* CdScRhPt (space group F-43m): PBEsol (remark: without LO-TO splitting) highest zone-center phonon frequency 224 cm-1